{"formula": "gaseous Ga(C5H15N2Si)3 (C5H15N2Si has SMILES CN(C)[N-][Si](C)(C)C)", "case": "from the crystal with space group P-1, Z = 4 per primitive cell, hypothetical packing taken from the In analogue", "xc": "rev-vdW-DF2", "permanent dipole moment [D]": 1.88, "Ga-N bond length (avg.) [Å]": 1.896}
{"formula": "SiCl2I adsorbed on the NiSi (010) facet terminated by nickel and silicon (b axis shortest, c axis longest)", "xc": "rev-vdW-DF2", "net adsorbate charge (Bader partitioning of the electron density) [e]": -0.31, "adsorption-induced work function change at a coverage of one adsorbate per 1.16 nm² [eV]": -0.07, "highest unscaled harmonic adsorbate frequency ω_max [cm⁻¹]": 524}
{"formula": "rhombohedral perovskite AlLaO3", "case": "nitrogen at an interstitial site", "xc": "r²SCAN", "remark": "the spin is unsure; a lower state may be missing", "no. of unpaired electrons for defect charge +3": 0.0, "no. of unpaired electrons for defect charge +2": 1, "no. of unpaired electrons for defect charge +1": 0.0, "no. of unpaired electrons for defect charge 0": 1, "no. of unpaired electrons for defect charge -1": 0.0, "m_loc(N), q = +2, PAW-sphere projection [μB]": 0.38}
{"formula": "β-Si3N4(0001) with 6.0 F and 6.0 NH per nm²", "case": "band of the N-H stretch of weakly hydrogen-bonded NH bonded to two Si (9 modes per cell), 1.5 nm² surface cell", "xc": "GGA-PBEsol", "remark": "such values missed their lab check in r2SCAN+rVV10", "intensity-weighted average harmonic wavenumber [cm⁻¹]": 3450}